Calculated properties

formula	space group	method	remark	result
Co5Pd2Ni intermetallic	#160	PET-OMat-S (machine-learned potential)	-	C44 73.29 GPa; VRH Poisson's ratio 0.296; isotropic aggregate VP 5.590 km/s; shear sound speed (polycrystalline) 3.010 km/s; Debye temperature from elastic constants 435.1 K
CrRh4 intermetallic	#87	MACE-MPA-0 (machine-learned potential)	-	C44 174.4 GPa; VRH Poisson's ratio 0.270; isotropic aggregate VP 6.328 km/s; shear sound speed (polycrystalline) 3.550 km/s; Debye temperature from elastic constants 490.1 K
barium zinc silicide (BaZn3Si)	#129	SevenNet-0 (machine-learned potential)	doubtful: it relaxed to a cell whose proportions differ from the given one's by over 8%	C44 14.79 GPa; VRH Poisson's ratio 0.366; isotropic aggregate VP 3.188 km/s; shear sound speed (polycrystalline) 1.464 km/s; Debye temperature from elastic constants 175.4 K
YHfZr6Cu4	I4mm	MACE-MPA-0 (machine-learned potential)	-	C44 59.66 GPa; VRH Poisson's ratio 0.312; isotropic aggregate VP 4.590 km/s; shear sound speed (polycrystalline) 2.401 km/s; Debye temperature from elastic constants 294.9 K
V2WMn2 intermetallic	#166	PET-OMat-S (machine-learned potential)	-	C44 99.30 GPa; VRH Poisson's ratio 0.299; isotropic aggregate VP 5.595 km/s; shear sound speed (polycrystalline) 2.998 km/s; Debye temperature from elastic constants 425.4 K
VNi intermetallic	#129	PET-OMat-S (machine-learned potential)	-	C44 97.83 GPa; VRH Poisson's ratio 0.350
Ir4Co5Ni intermetallic	#123	SevenNet-0 (machine-learned potential)	-	C44 97.30 GPa; VRH Poisson's ratio 0.367; isotropic aggregate VP 4.537 km/s; shear sound speed (polycrystalline) 2.081 km/s; Debye temperature from elastic constants 303.0 K
calcium vanadium oxide (Ca4V3O10)	#139	SevenNet-0 (machine-learned potential)	-	C44 58.61 GPa; VRH Poisson's ratio 0.315; isotropic aggregate VP 7.447 km/s; shear sound speed (polycrystalline) 3.872 km/s; Debye temperature from elastic constants 565.2 K
Cd2Zn4SeTe5	#156	Stillinger-Weber (force field)	-	C44 20.43 GPa; VRH Poisson's ratio 0.315; isotropic aggregate VP 3.737 km/s; shear sound speed (polycrystalline) 1.941 km/s; Debye temperature from elastic constants 210.3 K
Sb2AsTe	R-3m	PET-OMat-S (machine-learned potential)	-	C44 38.47 GPa; VRH Poisson's ratio 0.386; isotropic aggregate VP 3.626 km/s; shear sound speed (polycrystalline) 1.563 km/s; Debye temperature from elastic constants 172.7 K
TaW6Ru intermetallic	#123	PET-OMat-S (machine-learned potential)	-	C44 125.9 GPa; VRH Poisson's ratio 0.312; isotropic aggregate VP 4.934 km/s; shear sound speed (polycrystalline) 2.578 km/s; Debye temperature from elastic constants 339.8 K
RhCo2Ni2Al5 intermetallic	#123	MACE-MPA-0 (machine-learned potential)	-	C44 121.0 GPa; VRH Poisson's ratio 0.282; isotropic aggregate VP 6.911 km/s; shear sound speed (polycrystalline) 3.811 km/s; Debye temperature from elastic constants 549.8 K